Ir2AlGaO8 (Imm2) was studied in DFT (r2SCAN), where its Al–neighbour distance averaged over the 6 closest atoms equals 1.902 angstrom.

Al1 As4 Ga1 In4 Sb2 (C2/m) was studied in DFT-PBEsol, where its Al–neighbour distance averaged over the 6 closest atoms equals 2.660 angstrom and its Ga–neighbour distance averaged over the 6 closest atoms equals 2.691 angstrom.

Within DFT (r2SCAN), Al3GaTi2O10 (Cm) is found to have an Al–neighbour distance averaged over the 6 closest atoms of 1.922 angstrom and a Ga–neighbour distance averaged over the 6 closest atoms of 1.993 angstrom.

Within hybrid DFT (HSE06), α-calcium pentafluoroaluminate is found to have an Al–neighbour distance averaged over the 6 closest atoms of 1.817 angstrom.

Sn$_2$Al$_4$La$_3$ (C2/m) was studied in DFT (r2SCAN), where its Al–neighbour distance averaged over the 6 closest atoms equals 2.981 angstrom.

Within DFT (r2SCAN), monoclinic aluminum orthoniobate is found to have an Al–neighbour distance averaged over the 6 closest atoms of 1.909 angstrom.

Within DFT (r2SCAN), In$_2$Al$_2$SbTe$_3$ (Imm2) is found to have an Al–neighbour distance averaged over the 6 closest atoms of 2.960 angstrom.

GaAl$_3$Y$_4$O$_{12}$ (P$\bar{1}$) was studied in hybrid DFT (HSE06), where its Al–neighbour distance averaged over the 6 closest atoms equals 1.916 angstrom.

GaAl$_2$Li$_3$O$_6$ (C2/m) was studied in DFT-PBEsol, where its Al–neighbour distance averaged over the 6 closest atoms equals 1.924 angstrom and its Ga–neighbour distance averaged over the 6 closest atoms equals 1.989 angstrom.

Al$_3$YLa$_4$O$_{12}$ (P$\bar{1}$) was studied in DFT (r2SCAN), where its Al–neighbour distance averaged over the 6 closest atoms equals 1.935 angstrom.

Within DFT (r2SCAN), Ga$_3$AlCu$_4$O$_8$ (C2/m) is found to have an Al–neighbour distance averaged over the 6 closest atoms of 1.928 angstrom and a Ga–neighbour distance averaged over the 6 closest atoms of 1.985 angstrom.